Compound; Space group; Case; Theory; Remark; Highest Γ-point phonon frequency [cm-1]
ordered CdS0.4Se0.2Te0.4; R3m, #160; -; PET-OMat-S (machine-learned potential); without LO-TO splitting; 270
magnesium chromate(VI) (MgCrO4); I4_1/amd, #141; -; PET-MAD-S 1.6 (machine-learned potential); without LO-TO splitting; 952
Co2SbAsSe2; P2_1, #4; -; PET-MAD-S 1.6 (machine-learned potential); without LO-TO splitting; 293
SnSi11; P-4m2, #115; -; r²SCAN; without LO-TO splitting; 504
AlPS2Se2; C2; -; GGA-PBEsol; without LO-TO splitting; 526
Ti2SiAsTe2; P-4m2; -; LDA; without LO-TO splitting; 355
YAsO3; R3m, #160; -; PET-MAD-S 1.6 (machine-learned potential); without LO-TO splitting; 732
Pt2Mo; Immm, #71; -1.5% uniaxial strain along [100], other dimensions held; HSE; without LO-TO splitting; 190
PtScMg; I4mm, #107; on the lattice of MgScNi; PET-OMat-S (machine-learned potential); without LO-TO splitting; 312
LuRbTe2; R-3m, #166; -; AM05; without LO-TO splitting; 145
ordered Hg0.375Cd0.625S0.625Se0.375; P3m1, #156; -; Stillinger-Weber (force field); without LO-TO splitting; 368
Sr2Zn2OSe2F2; I4/mmm; -; SevenNet-l3i5 (machine-learned potential); without LO-TO splitting; 345
CdPbSeTe; P3m1; -; r2SCAN+D3(BJ); without LO-TO splitting; 178
Zn2Pd4La; I4/mmm, #139; -; PET-OMat-S (machine-learned potential); without LO-TO splitting; 192
Ir5V; P4/mmm, #123; -; GGA-PBEsol; without LO-TO splitting; 281
RbFeO6Cl; P312; -; MACE-MPA-0 (machine-learned potential); without LO-TO splitting; 609
Cu2InSb; R-3m, #166; -; GGA-PBEsol; without LO-TO splitting; 162
SrCaI4; P2/m; +2% biaxial strain in the (100) plane, other dimensions held; HSE06+D3; without LO-TO splitting; 181
CaBi2ZrO6; R3; at 1.5 GPa; GGA-PBEsol; without LO-TO splitting; 637
B3PAsSb; P3m1, #156; at 4 GPa; r²SCAN; without LO-TO splitting; 807
Au2Pd3Sr; P6/mmm, #191; -; GGA-PBEsol; without LO-TO splitting; 234
molybdenum mononitride (MoN); P6_3/mmc, #194; -; LDA; without LO-TO splitting; 630
CuLaBaSe3; Cmcm, #63; -; PET-MAD-S 1.6 (machine-learned potential); without LO-TO splitting; 186
RhNiMg4; Cmmm, #65; -3% biaxial strain in the (010) plane, other dimensions held; HSE; without LO-TO splitting; 340